DFT results

TiPmO₃Cl [C2/m] was studied in HSE06 hybrid DFT, where its density equals 4.86 g/cc and its formation energy with respect to competing phases equals -10 meV per atom.

Within r2SCAN meta-GGA, Ca2MnN3 [Cmce] is found to have a density of 3.63 g/cc, a formation energy with respect to competing phases of -75 meV per atom and a cohesive energy per atom of 4.61 eV per atom.